First-principles data

ZrAuGe2 in P4/nmm, using the ZrCuGe2 cell parameters by GGA-PBEsol (remark: without LO-TO splitting) → highest-frequency Γ mode without LO–TO splitting 265 1/cm
SrLaZnIn in F-43m, using the CaLaZnIn cell parameters by HSE06 hybrid DFT → theoretical E_gap 0.00 eV
VPtNi in P-6m2 by GGA-PBEsol (remark: without LO-TO splitting) → highest-frequency Γ mode without LO–TO splitting 290 1/cm
ordered Sc0.5Ga0.5N in P4/nmm by DFT-LDA → volume 10.1 A^3/atom
TiNi2Al in P6_3/mmc by OFR2 → electronic density of states near the Fermi level (within about 0.2 eV) 0.694 states/eV per atom
TaPd2 in Immm by optB88-vdW → min. optical phonon freq. at Γ (imag. as negative) 114.7 1/cm
SrZnO2 in R-3m by GGA-PBEsol (remark: doubtful: the cell is unstable against strain in DFT) → elastic stiffness constant C11 156.1 GPa, elastic stiffness constant C12 138.5 GPa, elastic stiffness constant C13 81.69 GPa, elastic stiffness constant C33 209.8 GPa, elastic stiffness constant C44 40.39 GPa
BeMg3Te2S2 in Cm by GGA-PBEsol (remark: doubtful) → electron effective mass m* 0.26 m₀
Al2NP in P3m1, at 1.5 gigapascals by GGA-PBEsol → volume 14.8 A^3/atom
ScAlGe in Cmcm by r2SCAN-L → ΔHf -0.59 eV per atom
Ga2Al5As2Sb5 in R3m by Hartree-Fock → elastic stiffness constant C33 141.8 GPa, elastic stiffness constant C44 40.75 GPa, Voigt-Reuss-Hill Poisson ratio ν_VRH 0.214, empirically predicted hardness HV 6.893 GPa, aggregate compressional wave velocity VP 5.392 km s⁻¹, transverse acoustic velocity vT in polycrystalline form 3.252 km s⁻¹
InGa2PSb2 in Cm by GGA-PBEsol (remark: without LO-TO splitting) → highest-frequency Γ mode without LO–TO splitting 337 1/cm
Nb6V4CrFe in C2/m by HSE06 hybrid DFT → ΔHf 0.18 eV per atom
Na2SnF6 in P-31m by PET-MAD-S 1.6 (machine-learned potential) → volume 13.4 A^3/atom
RbBa2TaO5 in Immm by SevenNet-l3i5 (machine-learned potential) → bulk modulus B 77 GPa
ScInCdSe3 in Cmcm by GGA-PBEsol → modulus of rigidity (Hill average) 16.32 GPa, E_VRH 41.97 GPa, Voigt-Reuss-Hill Poisson ratio ν_VRH 0.286, aggregate compressional wave velocity VP 3.084 km s⁻¹, transverse acoustic velocity vT in polycrystalline form 1.689 km s⁻¹